Simulation summary

When an O atom (bonded to 3 In and 1 Ga; 3.77 Å from the defect) at interstitial H (charge +1; as a hydroxyl; nearest metals Ga at 2.4 Å, Ga at 2.4 Å, In at 2.9 Å, In at 3.1 Å and Ga at 3.1 Å) in amorphous phase of In-Ga-Zn-O with 2:2:1 cation stoichiometry is calculated with r2SCAN (remark: such values missed their lab check; a learned potential made the glass; the sign means little, as η is near 1), the C_Q(¹⁷O) is -3.05 MHz and the asymmetry parameter η of the electric field gradient tensor is 0.93.

We ran r2SCAN on an O atom (bonded to 3 In and 1 Ga; to 2 In and 1 Ga without the defect; 2.71 Å from the defect) at interstitial H (charge -1; as a hydroxyl; nearest metals Ga at 2.5 Å, Ga at 2.6 Å, In at 2.7 Å, In at 2.7 Å and In at 2.8 Å) in amorphous phase of In-Ga-Zn-O with 2:1:1 cation stoichiometry (remark: such values missed their lab check; a learned potential made the glass; metals trap two of the electrons, and in HSE06 such forms are almost never as stable as charge +1; includes a lasting rearrangement of the glass) and found that its C_Q(¹⁷O) is -2.17 MHz and its asymmetry parameter η of the electric field gradient tensor is 0.27.

When an O atom (bonded to 3 Ga at 1.84 to 1.96 Å) in amorphous Ga-Zn oxide (Ga:Zn = 1:1) (defect-free, quenched sample 2) is calculated with r2SCAN with semicore states (remark: such values missed their lab check; a learned potential made the glass), the C_Q(¹⁷O) is 3.89 MHz.

When an O atom (bonded to 1 In and 3 Zn; 3.99 Å from the defect) at interstitial H (charge -1; as a hydroxyl; nearest metals In at 2.6 Å, Zn at 2.7 Å, In at 2.7 Å, In at 2.7 Å and Zn at 2.8 Å) in amorphous oxide of In and Zn in the atomic ratio 2:1 is calculated with r2SCAN (remark: such values missed their lab check; a learned potential made the glass; it may ionize in a larger cell; metals trap two of the electrons, and in HSE06 such forms are almost never as stable as charge +1; the sign means little, as η is near 1), the C_Q(¹⁷O) is -1.02 MHz and the asymmetry parameter η of the electric field gradient tensor is 0.92.

We ran LAK on r2SCAN geometries on an O atom (bonded to 3 In and 1 Ga; 3.48 Å from the defect) at an O vacancy holding two H (charge +2; as one H on metal and a hydroxyl; the missing O was bonded to 1 In and 2 Ga; nearest metals Ga at 1.7 Å, Ga at 2.2 Å, In at 2.4 Å, In at 3.2 Å and Ga at 3.4 Å) in amorphous oxide of In and Ga in the atomic ratio 3:1 (remark: such values missed their lab check; a learned potential made the glass; includes a lasting rearrangement of the glass) and found that its C_Q(¹⁷O) is 1.95 MHz.

We ran HSE06 on r2SCAN geometries on an O atom (bonded to 2 Ga and 1 Zn; 3.90 Å from the defect) at interstitial H (charge +1; as a hydroxyl; nearest metals Ga at 2.3 Å, Zn at 2.4 Å, Ga at 3.3 Å, Zn at 3.3 Å and Zn at 3.4 Å) in amorphous phase of In-Ga-Zn-O with 1:3:2 cation stoichiometry (remark: such values missed their lab check; a learned potential made the glass) and found that its C_Q(¹⁷O) is 4.09 MHz.

When an O atom (bonded to 3 Ga; 3.64 Å from the defect) at interstitial H (charge +1; as a hydroxyl; nearest metals Ga at 2.4 Å, In at 2.4 Å, Zn at 2.5 Å, Ga at 2.6 Å and Ga at 2.9 Å) in amorphous In-Ga-Zn oxide (In:Ga:Zn = 2:3:1) is calculated with HSE06 on r2SCAN geometries (remark: such values missed their lab check; a learned potential made the glass), the C_Q(¹⁷O) is 4.78 MHz.

When an O atom (bonded to 2 In and 1 Ga; 2.69 Å from the defect) at interstitial H (charge -1; as H on metal; nearest metals Ga at 1.8 Å, In at 1.8 Å, In at 2.9 Å, Ga at 3.0 Å and Ga at 3.3 Å) in amorphous oxide of In and Ga in the atomic ratio 2:1 is calculated with HSE06 on r2SCAN geometries (remark: such values missed their lab check; a learned potential made the glass; usually not the lowest form at this charge), the C_Q(¹⁷O) is 5.01 MHz.

When an O atom (bonded to 1 In and 2 Ga; 3.35 Å from the defect) at interstitial H (charge -1; as H on metal; nearest metals Ga at 1.6 Å, In at 2.0 Å, Ga at 2.9 Å, Ga at 3.1 Å and Ga at 3.1 Å) in amorphous InGaZnO4 of low density (5.24 g/cm³) is calculated with r2SCAN (remark: such values missed their lab check; a learned potential made the glass; usually not the lowest form at this charge), the C_Q(¹⁷O) is 3.28 MHz and the asymmetry parameter η of the electric field gradient tensor is 0.38.

When an O atom (bonded to 3 Ga; 3.05 Å from the defect) at an O vacancy holding two H (charge +2; as one H on metal and a hydroxyl; the missing O was bonded to 4 Ga; nearest metals Ga at 1.8 Å, Ga at 2.1 Å, Ga at 2.2 Å, Ga at 2.4 Å and Ga at 3.3 Å) in non-crystalline Ga₂O₃ is calculated with LAK on r2SCAN geometries (remark: such values missed their lab check; a learned potential made the glass), the C_Q(¹⁷O) is 4.81 MHz.

When an O atom (bonded to 4 Zn at 1.91 to 2.11 Å) in amorphous phase of In-Ga-Zn-O with 1:1:2 cation stoichiometry (quenched sample no. 1, free of defects) is calculated with r2SCAN with semicore states (remark: such values missed their lab check; a learned potential made the glass), the C_Q(¹⁷O) is 2.27 MHz.

We ran r2SCAN on an O atom (bonded to 3 Ga; to 4 Ga without the defect; 3.97 Å from the defect) at interstitial H (charge +1; as a hydroxyl; nearest metals Ga at 2.3 Å, Ga at 2.4 Å, Zn at 2.4 Å, Ga at 2.7 Å and Ga at 2.8 Å) in amorphous oxide of Ga and Zn in the atomic ratio 5:1 (remark: such values missed their lab check; a learned potential made the glass) and found that its C_Q(¹⁷O) is 2.91 MHz and its asymmetry parameter η of the electric field gradient tensor is 0.69.